Simulation summary

Compound & Space group & Functional & Bulk elastic modulus [GPa] \\
\hline
In2ScN3 & P-3m1 & MACE-MPA-0 (machine-learned potential) & 163 \\
LiMg7 & P-6m2 & PBEsol & 35 \\
Al$_3$N$_2$P & P3m1 & r2SCAN & 138 \\
LuTi$_3$N$_4$ (lutetium titanium nitride) & Pm$\bar{3}$m & PBEsol & 261 \\